Calculated properties

Calculations on a silicon vacancy close to the Si(001)/Si$_{2}$N$_{2}$O interface (d = 5.2 Å into Si from interface 1, 4 bonded Si neighbours) with r²SCAN (remark: one site in one model; a nearby site is lower; a lower state of another sort isn't counted; the same calculation in HSE06 missed its lab check) yield an effective correlation energy U (charge +1) of 0.04 eV, an effective correlation energy U (charge 0) of 1.02 eV and an effective correlation energy U (charge -1) of 0.21 eV.